compound; space group; case; theory; remark; result
BaCuGe3; I4mm; -; HSE12s; -; V/N 21.4 A^3/atom
Ca4BiTe2Br; I4/mmm; at 1 GPa; r2SCAN meta-GGA; -; V/N 31.4 A^3/atom
TaCu2; Fmmm; -; PET-OMat-S (machine-learned potential); -; V/N 14.0 A^3/atom
TiNi4Ga; Cmmm; -; SevenNet-0 (machine-learned potential); -; enthalpy of formation -0.27 eV atom⁻¹
ZnInPS; R3m; -; r2SCAN meta-GGA; doubtful; total (electronic + ionic) dielectric constant 11.1
HfTiNbN3; I4mm; at 3 GPa; LAK; -; electronic DOS in a window of about ±0.2 eV centered on the Fermi energy 0.308 states/eV per atom
InGaSe2I2; Cm; -; DFT-LDA; -; average electron effective mass 0.24 m0
CaBr4; P-1; -; GGA-PBEsol; -; V/N 30.7 A^3/atom
KRb2Ag3Sb2; R-3m; -; GGA-PBEsol; -; "elastic modulus C33 38.33 GPa; elastic modulus C44 8.84 GPa; highest Γ-point phonon frequency of the simulation cell 202.5 1/cm; ΔE_mix vs. R-3m K3Ag3Sb2 and R-3m Rb3Ag3Sb2 17.25 meV atom⁻¹; Hill-averaged Poisson ratio 0.329; longitudinal sound speed in the polycrystalline material 2.455 km s⁻¹"
Mg4Au4GaHg3; P-43m; -; MACE-MPA-0 (machine-learned potential); without LO-TO splitting; highest-frequency Γ mode without LO–TO splitting 203 1/cm
Ag3ZrF7; Cm; -; GGA-PBEsol; -; V/N 14.6 A^3/atom
CrZnAl2; I-4m2; on the lattice of WZnAl2; PET-OMat-S (machine-learned potential); -; lowest q = 0 optical phonon frequency ν_opt (minus sign if imaginary) 153.9 1/cm